Calculated properties

Mo(C6H6)2 adsorbed on a full inhibitor layer of (dimethylamino)trimethylsilane (bound by SiMe3(NMe2) + H* → SiC3H9* + C2H7N; 2.8 per nm²) on amorphous SiO2 with 4.1 OH/nm² (supercell area of 1.45 nm²) was studied in optB88-vdW//r2SCAN+rVV10 (remark: not checked against measurements; a structure isn't fully relaxed; one patch of a glass that a learned potential made; the slab has a lower form), where its molecular adsorption energy (negative if bound) equals -0.81 eV.